{"compound": "amorphous InGaZnO4 with a low mass density of 5.53 g cm⁻³", "system": "In atom (neighbours O at 2.12, 2.14, 2.16, 2.17 and 2.32 Å; nearest metal Zn at 3.07 Å; 5.14 Å from the defect) at an O vacancy with one H 2.6 Å away (charge 0; as H on metal; the missing O was bonded to 4 In; the metals nearest to the vacant site are In at 2.1 Å, In at 2.2 Å, In at 2.6 Å, In at 2.7 Å and Ga at 3.6 Å)", "method": "LAK on r2SCAN geometries", "remark": "not checked against measurements; a learned potential made the glass; the isotropic part lacks core polarization; this form is never the stable one in HSE06", "isotropic hyperfine interaction with the indium-115 nucleus [MHz]": 8.2, "¹¹⁵In hyperfine coupling tensor principal component (smallest in magnitude) [MHz]": 7.6, "principal hyperfine parameter Aii of ¹¹⁵In (second largest in magnitude) [MHz]": 7.9, "¹¹⁵In HFCC (largest-magnitude principal component) [MHz]": 9.1}
{"compound": "loss of one H atom from adsorbed CHCHCH to the surface, forming CHCHC* and H*, on Al-terminated NiAl(100)", "method": "harmonic transition-state theory on rev-vdW-DF2", "remark": "this method missed its lab check on barriers", "base-10 logarithm of the forward reaction rate constant in s⁻¹ at 200 °C": -6.8, "base-10 logarithm of the forward reaction rate constant in s⁻¹ at 300 °C": -3.3, "base-10 logarithm of the forward reaction rate constant in s⁻¹ at 400 °C": -0.8, "log10 of the reverse rate coefficient in s⁻¹ per surface site at 300 °C, for unit coverages of the reacting species": 4.3}
{"compound": "a free-standing (201) film of 8 cation layers cut from antipolar orthorhombic (Pbca) HfO2", "system": "indexed on a 10.0 × 5.2 × 5.0 Å cell, with 6 H2O taken up on each face per 74 Å² cell", "method": "r2SCAN+rVV10", "remark": "this method missed its lab check", "surface formation energy (mean of both faces, relative to the crystal and free H2O at 0 K) [J/m²]": -0.1, "[E(slab + n H2O) − E(bare slab) − n E(H2O)]/n [eV]": -1.571}
{"compound": "product complex of the gas-phase protolysis Ru(CH3)Cp(CO)2 + CH3OH → Ru(CH3O)(CH3)(CO)2 + CpH", "system": "multiplicity = 1", "method": "ωB97X-D3(BJ)", "r(Ru–C) of the scissile bond [angstrom]": 2.49, "Mayer bond order of the Ru–C bond broken in the reaction": 0.61, "r(H–O) of the scissile bond [angstrom]": 4.68, "Mayer bond order of the H–O bond broken in the reaction": 0.00, "r_Ru–O (bond formed during the reaction) [angstrom]": 1.93, "Ru–O Mayer BO (bond made in the reaction)": 0.61}
{"compound": "LiF(100)", "system": "ligand transfer F* + CH3COOH → CH3COO* + HF, which hands CH3COO to a top Li atom (originally bonded to 5 F), 1.18 nm² cell", "method": "r2SCAN+rVV10", "remark": "not checked against measurements; the ligand ends on another atom", "energy of the separated products relative to the separated reactants [eV]": 0.58}
{"compound": "CF adsorbed on the clean anatase TiO2(101) surface", "system": "molecular adsorbate, areal density 0.86 nm⁻²", "method": "r2SCAN+rVV10", "remark": "a self-trapped state could be lower; the gap nearly closes, so it's sensitive to the cell and method; at best metastable, as a reacted form is lower in r2SCAN+rVV10; a bond of the surface opens", "sum of the net atomic Bader charges over the adsorbate [e]": 0.60, "ΔE_vac on adsorption [eV]": -0.16, "absolute Hirshfeld spin moment of the adsorbate [μ_B]": 0.00}
{"compound": "rutile SnO2", "system": "point defect Au(Sn), charge -1, spin 1, about D2h symmetry, nucleus: Sn with 6 O at 2.02 to 2.07 Å, 3.72 Å from the atom with the most spin, mean of 4 alike", "method": "PBEsol on HSE06 geometries", "remark": "the ground state is unsure; the isotropic part lacks core polarization", "¹¹⁹Sn isotropic hyperfine parameter [MHz]": -39.4, "A_dip(¹¹⁹Sn) (A∥ = A_iso + 2A_dip) [MHz]": -3.20}
{"compound": "aq. ClO⁻ oxidation of Ge(SiH3)3-SiH3 (Ge-Si bond, cluster model for SiGe)", "system": "3 more waters included explicitly, 1 mol dm⁻³ etchant, oxidation proceeds stepwise", "method": "ωB97M-V/C-PCM//B3LYP-D4", "remark": "this method missed its lab check; the change with temperature is unreliable; only the oxidant's O transfer was searched, and its Cl transfer may be much faster; ωB97M-V's barriers for Ge and SiGe are far above those from measured etch rates", "base-10 logarithm of the per-bond Eyring rate in s⁻¹ at 80 °C and an etchant concentration of 1 mol L⁻¹": 3.8}